Ca1 Cd1 In6 (space group #225), wavelength: 633, thickness: 10 by PBEsol, for the best-conducting or the mean polarisation -> lowest plasmon energy (best-conducting or mean polarization) 10.75 eV
Sr3Tl2H2 (space group I4/mmm), wavelength: 633, thickness: 10 by r²SCAN+rVV10, for the best-conducting or the mean polarisation -> lowest plasmon energy (best-conducting or mean polarization) 2.39 eV